Q: What does rev-vdW-DF2 give for CH3N* → CH3* + N* on Si-terminated TiSi(210) (b < c < a) (remark: not checked against measurements)?
A: The ΔEr (each adsorbed species calculated separately) is 0.15 eV.

Task: estimate the HSE06 result for N_O in amorphous In-Ga-Zn-O (In:Ga:Zn = 3:2:1) (at EF = E_CBM, against ½N2 and ½O2) (remark: a learned potential made the glass; not checked against measurements, and a related check on crystals missed).
Answer: σ(E_f) over sites, q = +1 0.46 eV and σ(E_f) over sites, q = -1 0.33 eV

Task: estimate the r²SCAN result for an O atom (bonded to 2 In and 1 Zn at 2.06 to 2.12 Å) in amorphous In-Ga-Zn-O (In:Ga:Zn = 2:1:1) (quenched sample no. 6, free of defects) (remark: such values missed their lab check; a learned potential made the glass).
Answer: C_Q(¹⁷O) -2.75 MHz and electric field gradient asymmetry parameter 0.89

Task: estimate the HSE06 on r2SCAN geometries result for a Ga atom (bonded to 4 O; 3.82 Å from the defect) at an O vacancy holding one H (charge -1; as H on metal; the missing O was bonded to 3 In and 1 Ga; nearest metals In at 2.1 Å, In at 2.3 Å, Ga at 2.4 Å, In at 2.6 Å and Ga at 3.7 Å) in amorphous-phase InGaZnO4 (remark: such values missed their lab check; a learned potential made the glass; metals trap two of the electrons, and in HSE06 such forms are almost never as stable as charge +1).
Answer: gallium-71 quadrupolar coupling C_Q -17.5 MHz

Task: estimate the r2SCAN+rVV10 with PBEsol's Born charges and ε∞ result for rutile TiO2 with 2 Ti replaced by B and 1 oxygen vacancy in a supercell of 12 formula units (most stable of the configurations considered, sp. gr. P1, a ≤ b (ideal rutile axes), single domain at 0 K, cell fixed at its stress-free shape and volume) (remark: this method missed its lab check; the rutile cell is partly reconstructed; the rutile cell can't hold a distortion that may lower it; the cell is polar, so this may be a frozen ferroelectric's response; undoped rutile TiO2 comes out much too soft).
Answer: large-signal permittivity along c over ±1 MV/cm 75.1, P(1 MV/cm) − P(0) along c in the stiffer sense 6.55 μC/cm², stored energy density at 1 MV/cm along c (stiffer field polarity) 3.24 J/cm³, field-induced polarization at 1 MV/cm along c (softer field polarity) 6.57 μC/cm² and c-axis energy storage density (ESD) at 1 MV/cm for the softer polarity 3.26 J/cm³

Task: estimate the LAK on r2SCAN geometries result for a Ga atom (bonded to 5 O at 1.83 to 2.09 Å) in amorphous In-Ga oxide (In:Ga = 2:1) (defect-free, quenched sample 1) (remark: such values missed their lab check; a learned potential made the glass).
Answer: gallium-71 quadrupolar coupling C_Q -25.2 MHz

Task: estimate the harmonic transition-state theory on optB88-vdW//rev-vdW-DF2 result for the decomposition of SiCl4* into SiCl3* and Cl* over the Mo/Si-terminated (110) facet of MoSi2 in its tetragonal phase (remark: the same calculation in rev-vdW-DF2 missed its lab check on barriers; the barrier may be too low, as DFT didn't follow the whole path).
Answer: log10(kf/s⁻¹) at 200 °C 9.5, log10(kf/s⁻¹) at 300 °C 10.0, log10(kf/s⁻¹) at 400 °C 10.4, log10 of the backward rate constant in site⁻¹ s⁻¹ at 300 °C and unit coverages 5.9 and log10 γ at 300 °C, γ = reaction probability per gas-surface collision 0.0

Task: estimate the rev-vdW-DF2//r2SCAN+rVV10 result for the etch step (*O)2SiF2 + HCl(g) + H2O(g) → (*O)SiClF2 + *OH + H2O(g) (HCl breaking the Si-O back bond, with H2O as the proton's relay; once the site has reacted with 1 HF) on hydroxylated α-cristobalite SiO2(101) surface with a single-silanol density of 4.9 OH/nm² (A = 1.63 nm² per surface cell) (remark: not checked against measurements; a better way to the gas may need less).
Answer: desorption energy of the volatile product 0.60 eV

Q: What does CCSD(T)//PBE0-D3(BJ) give for the gas-phase reaction CH2CHNH2 → CH2CNH + H2 (remark: not checked against measurements)?
A: The 298 K enthalpy of reaction is 131.6 kJ/mol.

Q: What does RPBE//r2SCAN+rVV10 give for the reaction AsH3(g) → AsH2* + H* (dissociative adsorption) at two bonded surface atoms (bare Si and bare Si) on otherwise H-covered Si(110) (1.25 nm² cell) (remark: r2SCAN+rVV10 missed its lab check on barriers)?
A: The surface reaction barrier from the adsorbed reactant, E_act is 0.44 eV, the ETS relative to separated reactants is 0.25 eV and the ΔE‡_rev is 2.08 eV.

Q: What does HSE06 on r2SCAN geometries give for an O atom (bonded to 1 In, 1 Ga and 1 Zn; 3.60 Å from the defect) at an O vacancy (charge +2; the missing O was bonded to 2 In, 1 Ga and 1 Zn; nearest metals In at 2.4 Å, In at 2.5 Å, Zn at 2.6 Å, Ga at 2.8 Å and Zn at 2.9 Å) in amorphous In-Ga-Zn-O (In:Ga:Zn = 2:1:3) (remark: such values missed their lab check; a learned potential made the glass)?
A: The C_Q(¹⁷O) is 4.47 MHz.

Q: What does r2SCAN+rVV10 give for the reaction O-H* + WCl5 → O-WCl4* + HCl at a full inhibitor layer of acetylacetone (enol) (bound by Hacac + OH* → C5H7O2* + H2O; 3.6 per nm²), less one molecule per cell, on amorphous Al2O3 surface bearing 7.2 OH groups per nm² (slab cell with a surface area of 1.11 nm²) (remark: not checked against measurements; one patch of a glass that a learned potential made; the slab has a lower form; the top may be a constrained point on the way into the layer)?
A: The ETS relative to the separated reactants is -0.65 eV and the shift of the transition-state energy by the inhibitor, inhibited less uninhibited surface, each at its best site is 0.75 eV.